Calculated properties

| Formula | Space group | Case | Theory | Remark | Result |
|---|---|---|---|---|---|
| β-Si3N4 | P63/m | Fe on Si's site, charge -1, spin 5/2, about Cs symmetry, nucleus: N with 2 Si at 1.68 Å and 1 Fe at 1.90 Å, 1.9 Å from the atom with the most spin | HSE | - | isotropic ¹⁴N hyperfine coupling a 5.54 MHz; axial ¹⁴N hyperfine coupling b (A∥ = a + 2b) -0.94 MHz; quadrupole coupling eQVzz/h of ¹⁴N -1.29 MHz; field-gradient asymmetry η 0.80; net spin on the atom (in its Voronoi cell) 0.177 electrons; net s spin on the atom (in its PAW sphere) 0.010 electrons |
| aluminum nitride AlN | - | Hᵢ-V_Al pair, charge -1, spin 1/2, about Cs symmetry, nucleus: N with 4 Al at 1.89 to 1.90 Å, 2.88 Å from the atom with the most spin | HSE | - | isotropic ¹⁴N hyperfine coupling a 3.88 MHz; axial ¹⁴N hyperfine coupling b (A∥ = a + 2b) 2.20 MHz; net spin on the atom (in its Voronoi cell) 0.037 electrons; net s spin on the atom (in its PAW sphere) 0.002 electrons; net p spin on the atom (in its PAW sphere) 0.028 electrons |
| gallium nitride GaN | - | Hᵢ-Fᵢ pair, charge +1, spin 1/2, about C1 symmetry, nucleus: N with 4 Ga at 1.93 to 1.96 Å, 2.56 Å from the atom with the most spin | HSE | a lower, rearranged state exists | isotropic ¹⁴N hyperfine coupling a 12.4 MHz; axial ¹⁴N hyperfine coupling b (A∥ = a + 2b) 4.16 MHz; quadrupole coupling eQVzz/h of ¹⁴N 0.59 MHz; field-gradient asymmetry η 0.88; net spin on the atom (in its Voronoi cell) 0.074 electrons; net s spin on the atom (in its PAW sphere) 0.005 electrons |
| sinoite (Si₂N₂O) | - | Hᵢ-V_Si pair, charge -2, spin 1/2, about C1 symmetry, nucleus: N with 2 Si at 1.69 to 1.70 Å, with the most spin | r2SCAN on HSE06 geometries | in a test radical the isotropic part was over 25% off the all-electron value | isotropic ¹⁴N hyperfine coupling a 60.7 MHz; axial ¹⁴N hyperfine coupling b (A∥ = a + 2b) 35.4 MHz |